Simulation summary

Crystal; Case; Theory; Remark; Li 1s binding energy minus that of lithium substituting for gallium in charge state -2 [eV]
monoclinic Ga2O3; lithium incorporated on the gallium sublattice neighboring interstitial lithium, charge -1, on the Ga site with 6 O at 1.94 to 2.08 Å, atom: Li with 4 O at 1.80 to 1.99 Å, 1 Li at 2.16 Å and 1 Ga at 2.33 Å, part of the defect; PBEsol ΔSCF on r²SCAN geometries; such values missed their lab check, which had only other elements; 0.55
GaN; lithium incorporated on the gallium sublattice neighboring phosphorus incorporated on the nitrogen sublattice, charge -2, atom: Li with 3 N at 2.00 Å and 1 P at 2.23 Å, part of the defect; PBEsol ΔSCF on r²SCAN geometries; such values missed their lab check, which had only other elements; -0.01